{"compound": "Ta7Ba2O9S", "space_group": "P4mm", "method": "r²SCAN", "net spin moment [μB/atom]": 0.00}
{"compound": "Bi4Sr9Ba3Br12", "space_group": "Pmmm", "method": "r²SCAN", "net spin moment [μB/atom]": 0.00}
{"compound": "Sr2BaO3", "space_group": "P-3m1", "method": "r²SCAN", "net spin moment [μB/atom]": 0.00}
{"compound": "HfMgSm2O6", "space_group": "P2_1/c", "method": "r²SCAN", "remark": "4f moments left out", "net spin moment [μB/atom]": 0.00}
{"compound": "Al20MgLi2", "space_group": "I4/mmm", "method": "r²SCAN", "net spin moment [μB/atom]": 0.00}
{"compound": "GaFe2", "space_group": "P6_222", "method": "r²SCAN", "net spin moment [μB/atom]": 1.67}
{"compound": "MgLi2SiTe2Se2", "space_group": "C2", "method": "r2SCAN+rVV10", "net spin moment [μB/atom]": 0.00}
{"compound": "TaTiInO6", "space_group": "P312", "method": "r²SCAN", "net spin moment [μB/atom]": 0.00}